DFT results

Within r2SCAN+rVV10, the reaction Ge2H6(g) → GeH3* + GeH3* (dissociative adsorption) at the two atoms of one dimer (bare Si and bare Si) on otherwise Br-terminated Si(001)-(2×1) (2.36 nm² simulation cell) is found to have a Ge-Si distance at the transition state (a bond that the reaction forms, shorter of two) of 2.92 Å, a Ge-Si distance at the transition state (a bond that the reaction forms, longer of two) of 3.33 Å, a Ge-Ge distance at the transition state (a bond that the reaction breaks) of 2.57 Å and a lower bound on the transition state's imaginary frequency of 40 cm-1.